Compound & Symmetry & Case & Method & Result \\
\hline
ordered CdS$_{0.5}$Se$_{0.5}$ & - & isolated sheet, on the lattice of Sn2SSe & DFT (PBEsol) & min. optical phonon freq. at Γ (imag. as negative) -106.8 cm^-1 \\
In4SbAs3 & P-43m & +2% biaxial strain in the (001) plane & DFT (PBEsol) & min. optical phonon freq. at Γ (imag. as negative) 45.37 cm^-1 \\
ordered AlAs$_{0.5}$Sb$_{0.5}$ & #156 & - & PET-OMat-S (machine-learned potential) & min. optical phonon freq. at Γ (imag. as negative) 58.70 cm^-1 \\
WSeTe & #186 & +1% uniaxial strain along [11-20] & PBE+D3(BJ) & min. optical phonon freq. at Γ (imag. as negative) 27.11 cm^-1 \\
PbSi$_5$N$_8$ & #166 & +1.5% biaxial strain in the (0001) plane & r2SCAN meta-GGA & min. optical phonon freq. at Γ (imag. as negative) 125.1 cm^-1; mean high-frequency relative permittivity 5.851 \\
Ba2OsAlS6 & Fm-3m & - & DFT (PBEsol) & min. optical phonon freq. at Γ (imag. as negative) -109.2 cm^-1 \\
ordered Ga$_{0.5}$Al$_{0.5}$As$_{0.5}$Sb$_{0.5}$ & #25 & - & DFT-LDA & min. optical phonon freq. at Γ (imag. as negative) 65.39 cm^-1 \\
PdNi2 & I4/mmm & - & DFT (PBEsol) & min. optical phonon freq. at Γ (imag. as negative) 153.3 cm^-1 \\
CaK$_2$H$_2$Br$_2$ & #123 & - & MACE-MPA-0+D3(BJ) (machine-learned potential) & min. optical phonon freq. at Γ (imag. as negative) 41.60 cm^-1 \\
Ni2PCl & P-4m2 & - & DFT (PBE) & min. optical phonon freq. at Γ (imag. as negative) 113.8 cm^-1 \\
NaCl-type SnSb & - & -1% uniaxial strain along [001] & MACE-MPA-0 (machine-learned potential) & min. optical phonon freq. at Γ (imag. as negative) 50.42 cm^-1 \\
ordered Ba$_{0.5}$Sr$_{0.5}$ZrO$_3$ & #25 & - & MACE-MPA-0 (machine-learned potential) & min. optical phonon freq. at Γ (imag. as negative) 54.54 cm^-1 \\
Ru$_2$ScRbO$_6$ & #123 & - & SevenNet-l3i5 (machine-learned potential) & min. optical phonon freq. at Γ (imag. as negative) -255.4 cm^-1 \\
CuPt-ordered GaP$_{0.5}$As$_{0.5}$ & - & +3% uniaxial strain along [0001] & MACE-MPA-0 (machine-learned potential) & min. optical phonon freq. at Γ (imag. as negative) 75.83 cm^-1 \\
AlW$_2$ & #136 & - & DFT (PBE) & min. optical phonon freq. at Γ (imag. as negative) 50.43 cm^-1 \\
SnHfS$_2$Se$_2$ & #10 & - & PBE+D3(BJ) & min. optical phonon freq. at Γ (imag. as negative) 36.59 cm^-1 \\